Computed values

* BaCa2Zn4ON4 in R-3m, (01-12) surface: r²SCAN surface energy per unit area 0.83 J/m2
* Cd2Si3Se7S in Cm, #8: HSE theoretical energy band gap 2.67 eV
* Mn2GeN3 in Cmc21: r²SCAN formation energy from the elements -0.37 eV per atom
* Ti2AsSe in P63/mmc: r2SCAN+rVV10 magnetic moment per atom 0.00 μB per atom